Computed values

ωB97M-V//ωB97X-D3(BJ) run on the gas-phase dissociative ionization e⁻ + ZrClI → ZrCl⁺ + I + 2 e⁻ (remark: not checked against measurements) finished: thermochemical onset at 0 K = 10.33 eV
B2GP-PLYP-D3(BJ)//ωB97X-D3(BJ) run on InH(g) + e⁻ → In(g) + H⁻(g) (remark: not checked against measurements) finished: thermochemical onset at 0 K = 1.86 eV